Simulation summary

* orthorhombic Sr₆Ga₂Bi [Immm]: r2SCAN atomic volume 38.4 Å^3/atom
* Ti3SnO [Cmcm]: r2SCAN elastic modulus c11 184 GPa, elastic modulus c12 116 GPa, elastic modulus c13 127 GPa, elastic modulus c22 170 GPa, elastic modulus c23 139 GPa, elastic modulus c33 209 GPa
* monoclinic Ag₄SiS₄ [C2]: r2SCAN electron effective mass m* 0.31 m0
* orthorhombic Ba₃In₆Sn₅ [Pmmn]: r2SCAN mean Ba Bader volume 30.1 Å^3, mean In Bader volume 29.5 Å^3, mean Sn Bader volume 35.4 Å^3
* monoclinic Y₃Pd₄Ge₆ [P2₁/m]: r2SCAN occupation n_4p per Ge atom 2.8, centre of gravity of the occupied Ge 4p states with respect to the Fermi energy -3.42 eV
* orthorhombic Rh₃Te₂ [Ibam]: r2SCAN electric field gradient V_zz at Te 11.9 ×10²¹ V/m², asymmetry parameter of the electric field gradient at Te 0.07
* orthorhombic BaNiAs₂ [Fmm2]: r2SCAN density of electronic states at ε_F 0.50 per eV per atom
* C2H12FeN10O6 [P-1]: r2SCAN+rVV10 interband part of Im ε(ω) at a photon energy of 0.5 eV 0.40, interband part of Im ε(ω) at a photon energy of 0.75 eV 0.13, interband part of Im ε(ω) at a photon energy of 1 eV 0.01, interband part of Im ε(ω) at a photon energy of 1.25 eV 0.00, interband part of Im ε(ω) at a photon energy of 1.5 eV 0.00, interband part of Im ε(ω) at a photon energy of 2 eV 0.00
* trigonal CsKNaBi [P3̄m1]: HSE06 calculated direct gap E_g^dir 0.54 eV, calculated energy gap including spin-orbit interaction 0.00 eV
* rhombohedral Sc₂SbS [R3̄m]: r2SCAN L* 69, a* value -2, CIE 1976 b* coordinate -2, metric chroma C*_ab 3
* SrLaNiRuO6 [Pc]: r2SCAN+U electric field gradient V_zz at Sr -3.92 ×10²¹ V/m², asymmetry parameter of the electric field gradient at Sr 0.73, absolute value of the nuclear quadrupole coupling constant of strontium 28.9 MHz, frequency of the uppermost Sr NQR line 4.61 MHz, electric field gradient V_zz at La -9.95 ×10²¹ V/m², asymmetry parameter of the electric field gradient at La 0.76
* LaMnAs2 [P4/nmm]: r2SCAN electric field gradient V_zz at La -5.52 ×10²¹ V/m², asymmetry parameter of the electric field gradient at La 0.13, absolute value of the nuclear quadrupole coupling constant of lanthanum 27.5 MHz, frequency of the uppermost La NQR line 5.89 MHz, electric field gradient V_zz at Mn 1.02 ×10²¹ V/m², asymmetry parameter of the electric field gradient at Mn 0.34